Q: What does DFT (r2SCAN) give for orthorhombic Gd-Pd compound Gd3Pd5 (space group Cmcm)?
A: The ρ_calc is 10.39 g/cm3, the E_hull (compound itself excluded from the hull) is -9 meV atom⁻¹, the E_coh per atom is 4.94 eV atom⁻¹ and the electronic DOS g(EF) is 0.37 per eV per atom.

Q: What does DFT (r2SCAN) give for a (112) slab of tetragonal niobium copper silicide (Nb4CuSi) (space group P4/mcc)?
A: The surface energy γ is 2.4 J m⁻².

Task: estimate the r2SCAN+rVV10 result for tetragonal tantalum telluride (TaTe4) (space group P4/ncc).
Answer: magnetic moment 0.0 Bohr magnetons per atom

Task: estimate the DFT (r2SCAN) result for tetragonal Y2SiSe (space group I41/amd).
Answer: volume per atom 25 Å3/atom

Task: estimate the DFT (r2SCAN) result for the neutral point defect V_Cu in monoclinic cesium copper thorium sulfide (Cs2Cu2ThS4) (space group C2/m).
Answer: change in total supercell magnetisation on introducing a vacancy 0.00 Bohr magnetons

Q: What does r2SCAN+rVV10 give for a (201) slab of orthorhombic yttrium thorium antimonide (Y3ThSb4) (space group Cmmm)?
A: The surface energy γ is 0.8 J m⁻².

Task: estimate the r2SCAN+rVV10 result for orthorhombic potassium cadmium telluride (K2CdTe2) (space group Ibam).
Answer: ρ_calc 3.96 g/cm3, E_hull (compound itself excluded from the hull) -25 meV atom⁻¹ and E_coh per atom 2.66 eV atom⁻¹

Task: estimate the DFT (r2SCAN) result for rhombohedral niobium nitride (Nb3N2) (space group R-3c).
Answer: formation energy from the elements -1.1 eV atom⁻¹

Task: estimate the r2SCAN+rVV10 result for a (332) slab of tetragonal hafnium aluminum phosphide (Hf4AlP) (space group I422).
Answer: surface energy γ 2.4 J m⁻²

Task: estimate the DFT (r2SCAN) result for the (10-11) surface of MgAl2Si2 (space group P-3m1) (slab: large).
Answer: energy of adsorption of NH3 (r²SCAN meta-GGA) -1.06 eV

Task: estimate the DFT (r2SCAN) result for a (012) slab of monoclinic cobalt gallium germanide (CoGaGe) (space group P21/m) (spin polarisation off).
Answer: surface energy γ 1.0 J m⁻²

Task: estimate the DFT (r2SCAN) result for tetragonal Co-Ir compound CoIr3 (space group I4/mmm).
Answer: formation energy from the elements 0.0 eV atom⁻¹

Task: estimate the DFT (r2SCAN) result for tetragonal Mg2SiSe4 (space group I-4).
Answer: computed band-gap energy 2.7 eV

Q: What does band alignment (HSE06, as a correction to r2SCAN+rVV10) give for the zinc-blende Ge0.5Si0.5 (110) surface?
A: The CBM energy above the H⁺/H₂ level at pH 7 (HSE06) is -0.01 eV, the HSE06 driving force for water oxidation at pH 7 is -0.13 eV and the HSE06 limiting driving force for water splitting at pH 7 on the most stable surface is -0.13 eV.

Task: estimate the DFT (r2SCAN) result for the (010) surface of Y4Ga2O (space group P21/m).
Answer: surface energy γ 1.1 J m⁻²

Q: What does r2SCAN+rVV10 give for monoclinic Co-Pt compound Co3Pt7 (space group C2/m)?
A: The shear modulus is 102 GPa and the E-modulus is 271 GPa.

Task: estimate the DFT (r2SCAN) result for tetragonal InAgSiS4 (space group I-4).
Answer: volume per atom 24 Å3/atom

Q: What does HSE06 with spin-orbit coupling where it matters, at 300 K give for cubic ordered Mg0.75Zn0.25Se (space group P-43m)?
A: The valence-band DOS effective mass md* from HSE06 is 1.76 m_0.

Task: estimate the r2SCAN+rVV10 result for the (010) surface of Ag4SnSe5 (space group P-1).
Answer: work function φ 5.3 eV

Q: What does a hydrogen-like model (on r2SCAN's band mass) give for the point defect Ag_i in monoclinic Sc2Se2S (space group C2/m) (remark: a hydrogen-like estimate)?
A: The position of the defect's donor level below E_CBM is 0.01 eV and the deepest defect transition level, from the nearer of the VBM and CBM is 0.01 eV.

Q: What does DFT (r2SCAN) give for a (1-32) slab of triclinic lanthanum indium aluminum antimonide (LaIn3Al8Sb12) (space group P1)?
A: The surface energy γ is 0.6 J m⁻².

Q: What does DFT (r2SCAN) give for the (01-12) surface of Ta6Zn7 (space group R-3m)?
A: The surface energy γ is 2.4 J m⁻².

Q: What does DFT (r2SCAN) give for a (201) slab of tetragonal thallium silver telluride (TlAgTe2) (space group P4/nmm)?
A: The surface energy γ is 0.3 J m⁻².

Task: estimate the DFT (r2SCAN) result for monoclinic magnesium niobium nitride (Mg2NbN3) (space group P21/c).
Answer: formation energy from the elements -1.2 eV atom⁻¹